Calculated properties

r2SCAN+rVV10 run on TaNb2WSe8 (Imm2) finished: absolute value of eQV_zz/h at the niobium nucleus = 59.1 MHz, position of the highest-frequency peak in the niobium NQR spectrum = 9.85 MHz, electric field gradient (EFG) V_zz at tungsten nuclei = -17.4 ×10²¹ V/m², EFG asymmetry (W) = 0.02